Computed values

compound; case; method; remark; formation energy E_f of the defect with charge -2 for a Fermi level at the top of the valence band [eV]; defect formation energy E^f for a mid-gap Fermi level [eV]
stibnite antimony trisulfide; Pt_i, in the growth that favours it most, with chemical potentials relative to the elements of -0.8 eV for Pt; r²SCAN+rVV10 with HSE06 band edges; "a lower state may be missing; not checked against measurements"; 3.70; 1.34